Computed values

r²SCAN gives lanthanum indium hydride (La₂InH₂) (space group I4/mmm, no. 139) a computed bandgap energy of 0.00 eV.
r²SCAN predicts that strontium palladium tantalum oxide (Sr₈Pd₂₃TaO₃₂) (space group Imm2, no. 44) has a computed bandgap energy of 0.00 eV.
HSE06 gives zinc tin sulfide (Zn₂SnS₄) (space group I4̄, no. 82) a computed bandgap energy of 2.63 eV.
HSE06 predicts that SrSnN2 (space group Pna21) has a computed bandgap energy of 2.47 eV.
r2SCAN+U+rVV10 gives lithium titanium vanadium oxide (LiTiVO₄) (space group Imma, no. 74) a computed bandgap energy of 1.07 eV.
HSE06 predicts that AgH₂As₃O₉ (space group P1̄, no. 2) has a computed bandgap energy of 2.71 eV.
HSE06 gives silver mercury gallium selenide (AgHg₂GaSe₄) (space group I4̄2m, no. 121) a computed bandgap energy of 0.55 eV.
r²SCAN predicts that gadolinium iron boride (GdFe₄B) (space group P6/mmm, no. 191) has a computed bandgap energy of 0.00 eV.
TASK gives calcium tantalum oxide (CaTa₂O₆) (space group Pnma, no. 62) a computed bandgap energy of 4.68 eV. In the lab, CaTa2O6 (phase not stated) shows a band gap of 4.0 eV.
DD-r2SCANH with spin-orbit coupling gives copper cadmium oxide (Cu₂CdO₄) (space group I4₁/a, no. 88) a computed bandgap energy of 1.43 eV.
HSE06 gives KNO₂ (space group P2₁/c, no. 14) a computed bandgap energy of 4.49 eV.
HSE06 gives K₃OCl (space group Pnma, no. 62) a computed bandgap energy of 2.42 eV.
HSE06 predicts that sodium terbium cadmium telluride (NaTbCdTe₃) (space group Cmcm, no. 63) (remark: 4f levels left out) has a computed bandgap energy of 2.06 eV.
HSE06 predicts that lutetium chromium boride (LuCrB₄) (space group Pbam, no. 55) has a computed bandgap energy of 0.00 eV.
r2SCANh predicts that Bi₁₁Sc₁₂O₄₄(PO₄) (space group C2, no. 5) has a computed bandgap energy of 2.34 eV.
HSE06 predicts that Cu₈Ti₁₅SbO₄₀ (space group P1, no. 1) has a computed bandgap energy of 1.27 eV.